Computed values

HgPbNaKCl6 [No. 146] by PBEsol → directional harmonic mean hole mass ⟨1/m_h*⟩⁻¹ 0.928 mₑ, G_H 6.18 GPa, E_Hill 17.21 GPa, C11 36.76 GPa, C12 24.92 GPa, C13 21.46 GPa
HgCdSeS [No. 9] by HISS → directional harmonic mean hole mass ⟨1/m_h*⟩⁻¹ 0.278 mₑ, alloy formation enthalpy from the I-42d parent compounds CdHgSe2 and CdHgS2 3.433 meV/atom
BiSr3Br3 [No. 221] by r2SCAN → directional harmonic mean hole mass ⟨1/m_h*⟩⁻¹ 0.339 mₑ
HgNa2Br2I2 [No. 1] by TM → directional harmonic mean hole mass ⟨1/m_h*⟩⁻¹ 1.383 mₑ
Hg3Al3S3I2Br [P31m] by r2SCAN → directional harmonic mean hole mass ⟨1/m_h*⟩⁻¹ 0.708 mₑ, G_H 9.96 GPa, E_Hill 25.35 GPa, highest zone-center phonon frequency of the computed cell 478.2 cm-1, alloy formation enthalpy from the P3m1 parent compounds HgAlSBr and HgAlSI -4.647 meV/atom, Poisson's ratio (Hill) 0.273
Ga2Te2BrI [Cm] by optPBE-vdW → directional harmonic mean hole mass ⟨1/m_h*⟩⁻¹ 0.407 mₑ, G_H 6.84 GPa, E_Hill 17.37 GPa, Poisson's ratio (Hill) 0.269
CaSrSeTe [R3m] by SCAN → directional harmonic mean hole mass ⟨1/m_h*⟩⁻¹ 0.420 mₑ
KVBr6 [C2/m] by r2SCAN → directional harmonic mean hole mass ⟨1/m_h*⟩⁻¹ 0.757 mₑ
ZnCdMg2Te3Se [No. 25] by HSE06 → directional harmonic mean hole mass ⟨1/m_h*⟩⁻¹ 0.560 mₑ, alloy formation enthalpy from the Pmm2 parent compounds Mg2CdZnTe4 and Mg2CdZnSe4 16.32 meV/atom
Tl2MgF4 [I4/mmm] by r2SCAN → directional harmonic mean hole mass ⟨1/m_h*⟩⁻¹ 0.945 mₑ
Al2AgLiSe4 [No. 121] by WC (remark: doubtful) → directional harmonic mean hole mass ⟨1/m_h*⟩⁻¹ 0.899 mₑ
MoN2F4 [No. 2] by rMS-RPBEl (remark: doubtful) → directional harmonic mean hole mass ⟨1/m_h*⟩⁻¹ 5.097 mₑ
AgNa2PO4 [No. 121] by mBJ → directional harmonic mean hole mass ⟨1/m_h*⟩⁻¹ 2.224 mₑ
RhAgTl2H6 [No. 164] by OFR2 (remark: doubtful) → directional harmonic mean hole mass ⟨1/m_h*⟩⁻¹ 0.839 mₑ
SrLiSF [P4/nmm] by PBEsol (remark: doubtful) → directional harmonic mean hole mass ⟨1/m_h*⟩⁻¹ 0.914 mₑ
Pd3Nb2O8 [P-1] by rVV10 (remark: doubtful) → directional harmonic mean hole mass ⟨1/m_h*⟩⁻¹ 1.613 mₑ
As2SSe2 [No. 12] by AK13 → directional harmonic mean hole mass ⟨1/m_h*⟩⁻¹ 0.638 mₑ
Pb2ZnSSe2 [Imm2] by r²SCAN+SOC → directional harmonic mean hole mass ⟨1/m_h*⟩⁻¹ 0.724 mₑ
AuMgCsSe2 [No. 13] by PBEsol (remark: doubtful: it relaxed to a cell whose proportions differ from the given one's by over 8%) → directional harmonic mean hole mass ⟨1/m_h*⟩⁻¹ 0.464 mₑ, G_H 9.91 GPa, E_Hill 25.82 GPa, Poisson's ratio (Hill) 0.303, polycrystalline longitudinal elastic wave velocity v_l 2.436 km s⁻¹
HgMg4STe4 [R3m] by PBEsol → directional harmonic mean hole mass ⟨1/m_h*⟩⁻¹ 0.202 mₑ, G_H 12.60 GPa, E_Hill 34.19 GPa, C11 60.15 GPa, C12 30.89 GPa
MgTiF6 [Fm-3m] by LDA (remark: doubtful) → directional harmonic mean hole mass ⟨1/m_h*⟩⁻¹ 2.891 mₑ
In2SeS5 [No. 1] by optB86b-vdW → directional harmonic mean hole mass ⟨1/m_h*⟩⁻¹ 1.341 mₑ
AlNaS2 [No. 164] by WC (remark: doubtful) → directional harmonic mean hole mass ⟨1/m_h*⟩⁻¹ 0.777 mₑ
Ba4PIBr4 [Cm] by LDA → directional harmonic mean hole mass ⟨1/m_h*⟩⁻¹ 2.580 mₑ